Relaxed structures from a DFT study of P on Si's site next to interstitial O in SiO2 (P3221)

They can include metastable forms and reference structures, such as a clean host or a free molecule. Learned potentials proposed many of the starting structures, and made any amorphous part.

A periodic cell (O97PSi47, charge -1), relaxed in HSE06:
145
Lattice="-12.2981 4.2602 0 -2.4596 -12.7805 0 7.3788 4.2602 10.8321" pbc="T T T"
Si -6.274 -10.53 0.036
O -11.723 -6.255 0.042
Si -3.603 -6.304 0.033
Si -6.076 -1.985 0.033
Si -1.173 -2.007 0.01
Si -8.58 2.251 0.001
Si -8.696 -6.252 0.054
P -13.388 -6.337 0.162
O -2.713 -10.848 0.458
O -7.168 -6.075 0.585
O -9.538 -1.714 0.647
O -2.208 -5.931 0.742
O -4.625 -1.712 0.669
O -12.035 2.505 0.68
O -7.186 2.562 0.723
O -5.042 -10.12 0.952
O -4.86 1.529 1.025
O -4.692 -6.763 1.125
O -2.181 -2.552 1.143
O -12.017 -2.416 1.108
O -9.598 1.701 1.118
O -7.091 -2.434 1.202
O -9.638 -6.631 1.274
Si -3.738 -10.728 1.675
Si -11.291 -6.487 1.673
Si -6.161 -6.528 1.749
O -13.114 -6.407 1.71
Si -1.144 -6.472 1.824
Si -8.571 -2.264 1.815
Si -3.617 -2.258 1.801
Si -6.188 1.941 1.818
Si -11.006 2.016 1.82
O -6.666 -7.883 2.446
O -1.647 -7.857 2.44
O -9.086 -3.662 2.397
O -4.177 -3.634 2.41
O -1.636 0.621 2.368
O -11.339 -7.92 2.529
O 0.782 -3.614 2.49
O -6.779 0.595 2.462
O -11.132 -5.252 2.782
O -3.412 -9.725 2.89
O -6.07 -5.385 2.888
O -1.033 -5.407 3.024
O -8.559 -1.205 3.034
O -3.487 -1.154 2.963
O 1.438 -1.116 2.951
O -5.932 3.007 2.991
Si -10.08 -4.301 3.506
Si -7.523 -8.574 3.615
Si -2.546 -8.567 3.566
Si -5.103 -4.291 3.552
Si -2.537 0.005 3.556
Si -9.888 4.258 3.615
Si -0.113 -4.257 3.66
Si -7.63 -0.054 3.659
O -3.548 -7.481 4.23
O -6.019 -3.162 4.239
O -3.483 1.126 4.22
O -8.489 -7.526 4.348
O -10.856 -3.104 4.281
O -1.085 -3.148 4.297
O 1.457 1.076 4.34
O -8.558 1.046 4.365
O -9.162 -5.024 4.628
O -1.62 -9.16 4.741
O -4.141 -4.953 4.66
O -1.608 -0.618 4.722
O -4.057 3.621 4.732
O 0.848 -4.863 4.803
O -6.624 -0.665 4.76
O -9.025 3.568 4.806
Si -3.631 -6.319 5.341
Si -8.577 -6.305 5.388
Si 1.351 -6.257 5.443
Si -6.083 -2.041 5.39
Si -1.157 -1.996 5.42
Si -3.569 2.239 5.384
Si 1.359 2.256 5.414
Si -8.566 2.199 5.493
O -2.176 -6.072 5.982
O -7.116 -5.972 6
O -4.624 -1.777 6.001
O -2.12 2.472 6.039
O 0.293 -1.786 6.075
O -7.097 2.385 6.122
O 2.797 2.551 6.076
O -9.526 -1.74 6.167
O -4.652 -6.727 6.52
O -4.595 1.755 6.532
O 0.297 -6.725 6.575
O -7.064 -2.55 6.561
O -2.185 -2.464 6.57
O 0.352 1.805 6.594
O -7.068 6.055 6.626
O 2.73 -2.512 6.677
Si -1.177 -6.494 7.174
Si -6.099 -6.435 7.167
Si -3.636 -2.178 7.211
Si -6.021 1.971 7.247
Si -1.113 2.023 7.213
Si -8.478 -2.27 7.277
Si 1.26 -2.245 7.276
Si 3.771 2.051 7.253
O -4.145 4.973 7.84
O -1.651 -7.868 7.864
O -9.009 -3.653 7.9
O -4.183 -3.493 7.949
O -1.599 0.66 7.897
O 3.232 0.68 7.9
O 0.712 -3.577 7.988
O -6.455 0.607 7.977
O -3.566 -0.965 8.247
O -6.01 -5.295 8.302
O -1.199 -5.326 8.283
O -1.084 3.172 8.343
O 1.323 -1.067 8.367
O -5.94 3.144 8.353
O 3.825 3.179 8.405
O 4.019 -5.45 8.455
Si 2.311 0.003 9.036
Si -2.606 0.062 9.014
Si -5.045 4.313 8.998
Si -0.128 4.276 9.009
Si 2.328 -8.487 9.058
Si -5.098 -4.2 9.068
Si -0.322 -4.216 9.054
Si -7.329 -0.087 9.143
O -3.52 1.238 9.628
O 1.449 -7.293 9.672
O -1.288 -3.111 9.698
O -6.005 5.422 9.658
O -1.052 5.402 9.678
O 4.007 -3.257 9.833
O -6.112 -3.211 9.848
O 1.401 1.105 9.767
O 3.275 -0.723 10.099
O -4.174 -4.919 10.16
O 0.517 -4.918 10.233
O -6.28 -0.688 10.234
O -1.722 -0.594 10.177
O 0.798 3.621 10.151
O 5.661 3.631 10.231
O -4.095 3.722 10.159
Si -3.604 2.33 10.805

A periodic cell (O97PSi47, charge +1), relaxed in HSE06:
145
Lattice="-12.2981 4.2602 0 -2.4596 -12.7805 0 7.3788 4.2602 10.8321" pbc="T T T"
Si -6.088 -10.515 0.028
Si -8.54 -6.183 0.055
Si -8.553 2.253 0.056
O -12.032 -6.016 0.642
O -9.519 -1.793 0.641
O -4.544 -1.726 0.561
O -11.968 2.475 0.628
O -7.079 2.498 0.648
O -4.633 -10.242 0.658
O -2.164 -6.049 0.655
O -7.093 -5.946 0.708
O -4.636 -6.759 1.143
O -11.983 -2.496 1.143
O -2.121 -2.482 1.149
O -6.989 -2.434 1.099
O -2.18 -11.011 1.17
O -9.559 -6.729 1.183
O -4.622 1.779 1.198
O -9.518 1.791 1.261
Si -8.443 -2.276 1.737
Si -3.631 -10.755 1.815
Si -1.142 -6.554 1.787
Si -11.025 -6.5 1.799
Si -6.071 -6.504 1.822
Si -3.593 -2.24 1.757
Si -10.999 2.026 1.83
Si -6.085 2.014 1.821
O -8.827 -3.748 2.307
O -6.607 -7.888 2.442
O -4.136 -3.618 2.391
O -1.686 0.639 2.446
O -1.633 -7.93 2.455
O -11.543 -7.844 2.505
O 0.795 -3.624 2.492
O -6.609 0.63 2.452
O -10.9 -5.32 2.915
O -3.553 -1.134 2.929
O -3.549 -9.639 2.978
O -5.956 -5.412 3.002
O -1.046 -5.449 2.974
O -8.417 -1.207 2.954
O 1.318 -1.101 2.97
O -6.027 3.136 2.977
Si -9.791 -4.309 3.447
Si -7.528 -8.516 3.607
Si -2.589 -8.52 3.619
Si -0.153 -4.284 3.593
Si -5.026 -4.238 3.585
Si -7.523 -0.023 3.602
Si -2.61 -0.011 3.594
Si -10.02 4.266 3.639
O -10.587 -2.919 3.911
O -5.967 -3.109 4.241
O -8.451 -7.365 4.259
O -3.482 -7.34 4.254
O -8.497 1.073 4.268
O -3.531 1.117 4.271
O 1.343 1.123 4.313
O -1.038 -3.225 4.376
O 0.872 -4.991 4.733
O -9.021 -4.857 4.735
O -4.062 -4.829 4.736
O -1.672 -0.687 4.718
O -1.67 -9.147 4.782
O -6.588 -0.625 4.771
O -9.087 3.586 4.762
O -4.127 3.632 4.752
P 1.497 -6.311 5.131
Si -8.511 -6.247 5.414
Si -3.583 -6.212 5.396
Si -6.07 -2.006 5.407
Si -8.57 2.211 5.417
Si -3.618 2.253 5.41
Si -1.163 -2.017 5.452
Si 1.286 2.258 5.453
O 0.515 -7.239 5.935
O -9.561 -1.763 5.95
O -7.063 -5.998 6.057
O -2.126 -5.944 6.066
O -4.656 -1.768 6.123
O 0.28 -1.739 6.099
O -7.124 2.474 6.069
O -2.174 2.501 6.079
O 2.75 2.491 6.078
O -7.14 -2.527 6.511
O -4.642 1.757 6.549
O -4.593 -6.698 6.556
O 2.712 -2.568 6.562
O -2.186 -2.492 6.598
O 0.286 1.798 6.627
O -7.071 6.082 6.569
O 0.282 -6.493 7.13
Si -6.055 -6.509 7.211
Si -8.549 -2.263 7.206
Si 1.281 -2.275 7.245
Si -6.084 2.004 7.21
Si -1.186 1.993 7.245
Si 3.769 2.002 7.224
Si -3.631 -2.266 7.264
Si -1.362 -6.389 7.399
O 3.145 -7.859 7.826
O 3.295 0.596 7.846
O -4.101 4.879 7.839
O -1.89 -7.816 7.869
O -4.133 -3.655 7.901
O 0.699 -3.64 7.879
O -6.589 0.624 7.869
O -1.692 0.591 7.853
O 3.787 -5.347 8.286
O -6.005 -5.41 8.388
O -3.548 -1.161 8.433
O 1.418 -1.162 8.399
O -5.983 3.129 8.361
O -1.15 3.08 8.441
O 3.819 3.114 8.395
O -1.303 -5.281 8.546
Si 2.29 -8.525 9.04
Si -7.551 0.011 9.001
Si -2.618 0.004 9.036
Si 2.355 -0.006 9.011
Si -5.037 4.261 9.003
Si -5.077 -4.278 9.052
Si -0.208 -4.209 9.087
Si -0.241 4.246 9.066
O -3.558 1.161 9.642
O 1.425 1.159 9.616
O -5.976 5.398 9.647
O 1.377 -7.408 9.738
O -6.027 -3.142 9.68
O 3.819 -3.116 9.659
O -1.068 -3.024 9.724
O -1.172 5.342 9.779
O 5.757 3.637 10.135
O 0.831 3.666 10.116
O -4.161 -4.903 10.222
O 0.746 -4.898 10.183
O -6.653 -0.659 10.155
O -1.692 -0.553 10.234
O 3.275 -0.61 10.19
O -4.11 3.651 10.179
Si -6.108 -2.013 10.828
Si 3.76 -2.004 10.828
Si -3.599 2.264 10.813
Si 1.379 2.296 10.754
Si 6.255 2.257 10.803

A periodic cell (O97PSi47, charge +1), relaxed in HSE06:
145
Lattice="-12.2981 4.2602 0 -2.4596 -12.7805 0 7.3788 4.2602 10.8321" pbc="T T T"
Si -10.986 -1.977 0.022
Si -6.082 -2.012 0.02
Si -1.173 -2.019 0.046
Si -8.555 2.233 0.036
O -2.183 -6.181 0.42
O -4.619 -10.295 0.629
O -12.033 -5.972 0.647
O -7.089 -6.048 0.631
O -4.62 -1.765 0.646
O -9.544 -1.737 0.696
O -7.108 2.439 0.7
O -12.016 2.473 0.687
O -2.169 -11.051 1.146
O -4.627 -6.778 1.132
O -4.626 1.755 1.116
O -9.567 -6.708 1.161
O -7.081 -2.506 1.188
O -2.165 -2.518 1.213
O -12.016 -2.443 1.182
O -9.568 1.708 1.179
Si -1.239 -6.511 1.671
Si -3.62 -10.793 1.793
Si -11.023 -6.472 1.798
Si -6.078 -6.535 1.788
Si -8.518 -2.212 1.842
Si -3.631 -2.248 1.825
Si -11.001 1.999 1.841
Si -6.053 1.98 1.83
O -6.58 -7.91 2.452
O -11.526 -7.843 2.463
O -1.683 -7.837 2.459
O -9.067 -3.568 2.529
O -4.151 -3.633 2.451
O -6.493 0.603 2.543
O -1.689 0.626 2.464
O 0.753 -3.62 2.55
O -1.344 -5.241 2.677
O -3.528 -9.657 2.933
O -6.01 -5.409 2.941
O -10.962 -5.326 2.95
O -8.419 -1.096 2.992
O -3.564 -1.123 2.978
O 1.395 -1.124 2.971
O -5.984 3.125 2.962
Si -0.435 -4.194 3.452
Si -7.522 -8.512 3.612
Si -2.615 -8.515 3.589
Si -9.984 -4.262 3.627
Si -5.078 -4.276 3.595
Si -2.634 0.023 3.624
Si -9.975 4.279 3.621
Si -7.452 -0.011 3.686
O -8.457 -7.353 4.233
O -3.573 -7.404 4.248
O -1.264 -3.067 4.207
O -10.982 -3.078 4.287
O -6.003 -3.14 4.261
O -8.393 1.132 4.316
O 1.377 1.136 4.287
O -3.566 1.172 4.255
O -1.66 -9.125 4.74
O 0.227 -5.097 4.687
O -9.133 -4.894 4.817
O -4.147 -4.903 4.755
O -1.708 -0.581 4.804
O -9.018 3.647 4.752
O -4.152 3.664 4.797
O -6.569 -0.678 4.869
P 0.981 -6.253 5.283
Si -8.561 -6.282 5.428
Si -3.672 -6.291 5.402
Si -5.955 -2.051 5.446
Si -1.179 -1.971 5.406
Si -8.502 2.286 5.435
Si -3.626 2.28 5.427
Si 1.299 2.28 5.418
O 2.264 -5.516 5.819
O -8.943 -2.157 5.787
O 0.337 -1.831 5.924
O -4.466 -1.803 5.998
O -2.216 -6.055 6.069
O -7.123 -5.996 6.086
O -7.061 2.549 6.096
O -2.164 2.521 6.056
O 2.753 2.548 6.061
O 0.215 -6.847 6.457
O -4.669 -6.781 6.559
O 2.772 -2.455 6.587
O -4.614 1.772 6.597
O 0.293 1.807 6.583
O -7.108 5.975 6.568
O -6.761 -2.655 6.732
O -2.064 -2.479 6.654
Si -6.104 -6.502 7.232
Si -1.241 -6.539 7.237
Si -3.548 -2.26 7.248
Si 1.29 -2.232 7.168
Si -6.064 2.021 7.246
Si -1.169 2.021 7.22
Si 3.747 2.009 7.215
Si -8.246 -2.44 7.287
O 0.768 -3.601 7.84
O -1.671 -7.92 7.9
O -8.926 -3.73 7.93
O -4.058 -3.636 7.911
O -6.6 0.64 7.878
O -1.686 0.641 7.861
O 3.19 0.649 7.854
O -4.166 4.911 7.891
O 3.878 -5.452 8.264
O -1.024 -5.408 8.334
O 1.275 -1.076 8.29
O -5.974 -5.376 8.375
O -3.553 -1.113 8.381
O -5.992 3.12 8.42
O -1.106 3.127 8.394
O 3.861 3.135 8.365
Si -5.032 -4.257 9.041
Si -0.132 -4.24 9.012
Si -7.561 -0.022 8.983
Si -2.606 0.018 9.029
Si 2.245 0.004 8.987
Si 2.341 -8.543 9.055
Si -0.169 4.244 9.06
Si -5.073 4.272 9.056
O 1.413 -7.356 9.616
O 3.685 -3.223 9.581
O -1.107 -3.152 9.683
O -5.98 -3.113 9.664
O 1.346 1.135 9.69
O -3.525 1.151 9.71
O -6.024 5.395 9.71
O -1.09 5.404 9.679
O 3.173 -0.696 10.102
O -4.145 -4.899 10.23
O 0.804 -4.877 10.156
O -6.667 -0.642 10.173
O -1.658 -0.625 10.163
O 0.764 3.629 10.217
O -4.117 3.664 10.206
O 5.668 3.625 10.261
Si 3.684 -2.083 10.724
Si 1.31 -6.261 10.805
Si -6.096 -2 10.824
Si -1.168 -2.007 10.822

A periodic cell (O97PSi47, net moment 1 μB), relaxed in HSE06:
145
Lattice="-12.2981 4.2602 0 -2.4596 -12.7805 0 7.3788 4.2602 10.8321" pbc="T T T"
Si -6.093 -10.524 0.003
Si -13.471 -6.25 0.015
Si -3.629 -6.288 0
Si -1.156 -2.057 0.008
Si -10.998 -2 0.001
Si -8.52 2.233 0
Si -8.532 -6.166 0.07
O -4.621 -10.281 0.607
O -2.167 -6.094 0.64
O -9.527 -1.79 0.618
O -4.547 -1.74 0.597
O -12.032 -5.957 0.675
O -7.075 -5.94 0.709
O -11.993 2.4 0.652
O -7.086 2.499 0.675
O -7.012 -2.454 1.049
O -9.526 1.654 1.122
O -2.171 -11.005 1.179
O -4.633 -6.777 1.161
O -9.554 -6.652 1.214
O -2.14 -2.55 1.187
O -11.995 -2.485 1.17
O -4.612 1.805 1.201
Si -8.455 -2.272 1.724
Si -3.636 -10.755 1.793
Si -6.069 -6.508 1.832
Si -1.157 -6.549 1.809
Si -11.012 -6.404 1.846
Si -3.603 -2.261 1.794
Si -10.96 1.93 1.799
Si -6.072 2.029 1.835
O -8.85 -3.719 2.322
O -6.607 -7.895 2.444
O -4.166 -3.622 2.438
O -1.686 0.646 2.444
O -1.637 -7.923 2.494
O -11.499 -7.781 2.518
O -11.449 0.578 2.535
O -6.554 0.644 2.486
O -3.597 -9.607 2.925
O -1.11 -5.399 2.94
O -8.378 -1.169 2.894
O 1.451 -1.155 2.888
O -3.542 -1.135 2.946
O -5.96 -5.431 3.024
O -10.913 -5.231 2.957
O -6.033 3.159 2.985
Si -9.841 -4.159 3.518
Si -7.534 -8.497 3.618
Si -2.614 -8.54 3.625
Si -5.045 -4.257 3.63
Si -0.14 -4.328 3.631
Si -7.507 -0.021 3.599
Si -2.605 -0.001 3.597
Si -9.971 4.249 3.596
O -10.516 -2.75 3.961
O -3.494 -7.369 4.292
O -8.437 -7.33 4.257
O -1.028 -3.182 4.317
O -5.992 -3.137 4.287
O 1.314 1.042 4.257
O -8.482 1.084 4.253
O -3.529 1.132 4.265
O -9.015 -4.813 4.742
O -1.667 -0.66 4.729
O -9.044 3.598 4.744
O -1.752 -9.264 4.769
O 0.72 -5.068 4.806
O -4.074 -4.853 4.769
O -6.597 -0.637 4.779
O -4.146 3.638 4.769
O 0.43 -7.779 5.432
P 1.211 -6.428 5.416
Si -8.506 -6.196 5.401
Si -3.569 -6.231 5.43
Si -6.107 -2.018 5.439
Si -1.157 -2.016 5.425
Si -8.554 2.215 5.403
Si 1.263 2.158 5.415
Si -3.622 2.259 5.414
O -9.666 -1.913 6.031
O -7.052 -5.978 6.061
O -2.11 -5.962 6.063
O -4.681 -1.776 6.141
O 0.279 -1.732 6.086
O 2.719 2.347 6.062
O -7.106 2.462 6.06
O -2.178 2.521 6.074
O -7.174 -2.512 6.544
O 2.719 -2.539 6.549
O -4.59 -6.71 6.587
O -2.192 -2.491 6.564
O -4.636 1.74 6.555
O 0.263 1.668 6.575
O -7.057 6.102 6.555
O 0.418 -6.221 6.878
Si -6.056 -6.493 7.222
Si -8.612 -2.291 7.22
Si 1.29 -2.241 7.234
Si -6.083 1.984 7.21
Si -1.161 2.018 7.221
Si 3.781 1.978 7.21
Si -1.147 -6.334 7.301
Si -3.626 -2.265 7.257
O 3.223 -7.909 7.927
O -1.573 -7.788 7.852
O -4.113 -3.648 7.916
O 0.72 -3.574 7.919
O -6.605 0.613 7.871
O 3.388 0.57 7.885
O -1.718 0.674 7.898
O -4.124 4.902 7.855
O 3.76 -5.361 8.3
O -0.993 3.182 8.322
O -5.998 -5.392 8.399
O -3.522 -1.152 8.417
O 1.427 -1.107 8.367
O -5.981 3.114 8.355
O 3.802 3.113 8.362
O -1.27 -5.251 8.49
Si -7.576 -0.007 8.997
Si 2.387 0.004 9.014
Si -5.053 4.254 9.007
Si -0.059 4.317 8.974
Si 2.277 -8.559 9.063
Si -5.06 -4.267 9.065
Si -0.202 -4.195 9.084
Si -2.625 0.021 9.052
O 3.796 -3.125 9.65
O 1.472 1.195 9.588
O -1.021 5.425 9.634
O 1.341 -7.431 9.723
O -5.99 -3.123 9.705
O -3.6 1.134 9.68
O -6.014 5.367 9.662
O -1.076 -3.04 9.769
O 0.884 3.693 10.121
O -4.159 -4.9 10.241
O 0.756 -4.901 10.171
O -6.666 -0.653 10.16
O 3.253 -0.627 10.218
O -1.666 -0.543 10.218
O -4.12 3.641 10.174
O 5.682 3.581 10.205
Si 1.39 2.305 10.751

A periodic cell (O97PSi47, net moment 1 μB), relaxed in HSE06:
145
Lattice="-12.2981 4.2602 0 -2.4596 -12.7805 0 7.3788 4.2602 10.8321" pbc="T T T"
Si -3.57 -6.29 0.03
Si -6.063 -1.992 0.023
Si -1.176 -1.999 0.016
Si -10.972 -1.94 0.006
P -13.541 -6.349 0.144
O -11.82 -6.204 0.346
O -2.81 -10.943 0.424
O -7.038 -6.066 0.525
O -2.146 -5.937 0.689
O -9.521 -1.717 0.662
O -4.607 -1.729 0.651
O -12.031 2.536 0.672
O -7.2 2.56 0.739
O -5.087 -10.077 0.91
O -4.872 1.528 0.994
O -9.61 1.677 1.093
O -9.463 -6.715 1.181
O -4.607 -6.747 1.175
O -2.165 -2.525 1.174
O -11.986 -2.448 1.153
O -7.068 -2.434 1.204
Si -3.838 -10.733 1.662
O -1.038 -10.604 1.696
Si -10.97 -6.536 1.734
Si -6.093 -6.516 1.754
Si -1.132 -6.468 1.823
Si -8.541 -2.255 1.824
Si -3.618 -2.262 1.806
Si -6.181 1.943 1.817
Si -11.008 2.013 1.802
O -6.636 -7.867 2.431
O -1.67 -7.843 2.441
O -9.048 -3.661 2.412
O -4.16 -3.648 2.41
O -1.723 0.626 2.352
O -11.35 -7.914 2.487
O 0.761 -3.597 2.486
O -6.746 0.597 2.479
O -3.412 -9.73 2.838
O -10.987 -5.335 2.823
O -6.072 -5.366 2.886
O 1.468 -1.109 2.925
O -1.049 -5.393 3.013
O -8.532 -1.201 3.046
O -3.536 -1.164 2.982
O -5.916 3.035 2.966
Si -7.506 -8.551 3.598
Si -2.577 -8.564 3.553
Si -10.009 -4.28 3.551
Si -5.091 -4.284 3.559
Si -2.59 -0.001 3.567
Si -9.877 4.253 3.609
Si -0.127 -4.25 3.657
Si -7.607 -0.047 3.671
O -3.603 -7.51 4.225
O -3.518 1.132 4.233
O -8.481 -7.48 4.297
O -10.867 -3.117 4.268
O -5.98 -3.14 4.254
O -1.092 -3.148 4.316
O 1.473 1.095 4.289
O -8.537 1.068 4.354
O -1.645 -9.174 4.716
O -9.103 -4.977 4.687
O -4.148 -4.971 4.668
O -1.621 -0.611 4.706
O -4.069 3.637 4.738
O 0.85 -4.869 4.781
O -6.616 -0.651 4.788
O -8.979 3.596 4.779
Si -3.643 -6.343 5.337
Si -8.557 -6.308 5.4
Si 1.351 -6.257 5.428
Si -6.064 -2.026 5.411
Si -1.156 -1.978 5.419
Si -3.576 2.254 5.391
Si 1.351 2.253 5.395
Si -8.533 2.221 5.478
O -2.166 -6.122 5.933
O -7.1 -6.014 6.026
O -2.114 2.482 6.018
O -9.516 -1.754 6.133
O 0.301 -1.754 6.06
O -4.62 -1.74 6.052
O -7.068 2.403 6.115
O 2.79 2.542 6.055
O -4.633 -6.737 6.549
O 0.307 -6.73 6.565
O -7.051 -2.554 6.571
O -2.173 -2.43 6.588
O -4.576 1.773 6.562
O 0.344 1.774 6.562
O -7.078 6.025 6.601
O 2.753 -2.469 6.655
Si -1.177 -6.508 7.142
Si -6.084 -6.467 7.194
Si -3.622 -2.174 7.24
Si 1.276 -2.238 7.246
Si -1.114 2.018 7.192
Si 3.763 2.032 7.234
Si -8.481 -2.282 7.255
Si -6.011 1.984 7.255
O -1.634 -7.873 7.858
O -9.007 -3.661 7.888
O 0.757 -3.613 7.901
O -1.625 0.655 7.871
O 3.214 0.664 7.879
O -4.123 4.949 7.883
O -4.172 -3.507 7.953
O -6.453 0.61 7.975
O -1.22 -5.305 8.216
O -6.011 -5.31 8.324
O -1.063 3.158 8.33
O 3.998 -5.45 8.433
O 1.322 -1.098 8.38
O -3.55 -1.021 8.353
O -5.948 3.14 8.376
O 3.826 3.162 8.382
Si 2.32 -8.5 9.037
Si -0.296 -4.221 8.962
Si 2.309 -0.01 9.032
Si -2.585 0.071 9.026
Si -5.046 4.301 9.032
Si -0.114 4.267 8.999
Si -5.076 -4.231 9.061
Si -7.366 -0.074 9.107
O 1.442 -7.301 9.644
O -1.205 -3.048 9.585
O -3.508 1.226 9.659
O -6.006 5.417 9.678
O -1.038 5.401 9.66
O 3.99 -3.257 9.828
O 1.396 1.094 9.757
O -6.046 -3.195 9.865
O 3.283 -0.72 10.099
O 0.807 3.616 10.146
O -4.157 -4.913 10.175
O 0.487 -4.926 10.173
O -6.336 -0.721 10.222
O -1.676 -0.565 10.197
O 5.652 3.628 10.217
O -4.108 3.704 10.2
Si 1.071 -6.271 10.82
Si -1.158 -1.969 10.789
Si -1.198 6.491 10.828

A periodic cell (O97PSi47, charge -1), relaxed in HSE06:
145
Lattice="-12.2981 4.2602 0 -2.4596 -12.7805 0 7.3788 4.2602 10.8321" pbc="T T T"
Si -6.067 -10.52 0.002
Si -8.559 -6.222 0.008
Si -8.535 2.222 0.024
Si -1.207 -2.134 0.134
O -2.186 -6.213 0.414
O -12.076 -5.892 0.637
O -9.551 -1.744 0.599
O -4.639 -10.232 0.687
O -7.113 -6.003 0.678
O -4.607 -1.803 0.66
O -7.089 2.451 0.688
O -12.05 2.349 0.771
O -2.187 -11.016 1.145
O -4.648 -6.75 1.122
O -12.018 -2.504 1.102
O -7.096 -2.466 1.125
O -4.616 1.726 1.142
O -9.608 -6.648 1.151
O -2.203 -2.727 1.247
O -9.554 1.716 1.164
Si -1.207 -6.492 1.664
Si -3.62 -10.748 1.823
Si -6.09 -6.537 1.804
Si -11.06 -6.384 1.795
Si -3.639 -2.324 1.842
Si -8.549 -2.215 1.773
Si -6.058 1.95 1.82
Si -10.972 1.935 1.9
O -6.582 -7.941 2.421
O -11.55 -7.785 2.419
O -9.065 -3.589 2.421
O -1.669 -7.815 2.457
O -4.237 -3.659 2.497
O -6.533 0.57 2.488
O -1.684 0.668 2.489
O -1.255 -5.183 2.58
O 0.896 -3.677 2.649
O -8.475 -1.081 2.904
O -3.502 -9.621 2.968
O -6.031 -5.465 3.005
O -10.988 -5.265 2.954
O -3.513 -1.161 2.951
O 1.425 -1.109 2.959
O -5.975 3.083 2.964
Si -7.496 -8.562 3.598
Si -2.582 -8.467 3.608
Si -0.269 -4.354 3.565
Si -9.979 -4.181 3.617
Si -7.547 0.008 3.627
Si -2.602 -0.018 3.62
Si -9.963 4.316 3.591
Si -5.146 -4.29 3.658
O -1.157 -3.148 4.193
O -8.397 1.25 4.188
O -8.416 -7.427 4.254
O -3.545 -7.354 4.255
O -6.093 -3.149 4.273
O -10.841 -3.006 4.29
O -3.558 1.082 4.304
O 1.403 1.184 4.264
O -9.002 -4.936 4.641
O 0.211 -5.347 4.681
O -8.993 3.716 4.728
O -1.646 -9.092 4.763
O -4.212 -4.887 4.828
O -6.66 -0.65 4.803
O -1.653 -0.645 4.759
O -4.1 3.599 4.752
Si -8.511 -6.268 5.368
Si -3.648 -6.266 5.44
Si -1.168 -2.057 5.368
Si -6.143 -2.033 5.441
Si -3.618 2.227 5.437
Si -8.503 2.323 5.38
Si 1.337 2.313 5.413
P 1.461 -6.17 5.493
O 2.376 -4.996 5.541
O 0.3 -1.856 5.989
O -7.044 2.545 6.03
O -7.077 -5.995 6.055
O -2.216 -5.997 6.096
O -4.666 -1.804 6.057
O -2.162 2.494 6.068
O 2.772 2.578 6.088
O -9.774 -2.914 6.379
O -2.18 -2.514 6.54
O -7.072 6.034 6.517
O -4.652 -6.821 6.573
O 0.343 -6.619 6.588
O -7.103 -2.56 6.605
O 2.801 -2.364 6.569
O -4.627 1.759 6.606
O 0.32 1.794 6.551
Si -6.093 -6.52 7.22
Si -1.121 -6.433 7.192
Si -3.625 -2.267 7.199
Si 1.321 -2.234 7.176
Si -6.102 2.002 7.217
Si -1.124 2.028 7.209
Si 3.812 2.076 7.216
Si -8.555 -2.524 7.318
O -6.679 0.634 7.833
O -1.606 -7.825 7.87
O -4.107 -3.636 7.895
O 0.827 -3.558 7.936
O -1.637 0.651 7.858
O 3.274 0.708 7.874
O -4.204 4.897 7.853
O 3.7 -5.419 8.203
O -3.523 -1.116 8.329
O 1.327 -1.029 8.259
O -1.018 3.162 8.348
O -5.959 -5.421 8.389
O -1.093 -5.313 8.356
O -8.582 -3.748 8.394
O -6.035 3.112 8.386
O 3.988 3.183 8.366
Si -7.672 -0.06 8.906
Si -5.034 -4.28 9.045
Si -0.137 -4.218 9.038
Si -2.594 0.019 8.989
Si 2.301 0.033 8.966
Si -5.108 4.26 9.023
Si -0.08 4.296 9.004
Si 2.44 -8.56 9.195
O 3.649 -3.218 9.571
O -3.541 1.154 9.623
O 1.461 -7.372 9.683
O -5.952 -3.148 9.709
O -1.09 -3.106 9.714
O 1.383 1.155 9.662
O -6.035 5.388 9.699
O -1.054 5.384 9.68
O -6.741 -0.691 10.075
O 3.203 -0.683 10.095
O -4.112 -4.914 10.206
O 0.762 -4.891 10.196
O -1.663 -0.591 10.153
O -4.145 3.646 10.159
O 0.854 3.659 10.158
O 5.535 3.519 10.499
Si 3.686 -2.085 10.716
Si -6.125 -1.985 10.801
Si -3.623 2.262 10.793
Si 1.321 2.269 10.823
